Simulation summary

1. Mn₂Co₃Al [Cmmm], (010) surface, 5.9 Å film: PBEsol+DMFT maximum dynamically screened moment of a d shell in the paramagnetic state 3.515 Bohr magnetons, largest instantaneous d-shell magnetic moment 3.677 Bohr magnetons
2. TaWS₂Te₂ [P6̄m2], Nb_Ta center, 11.1% Nb: PBEsol+DMFT maximum dynamically screened moment of a d shell in the paramagnetic state 0.197 Bohr magnetons, largest instantaneous d-shell magnetic moment 1.702 Bohr magnetons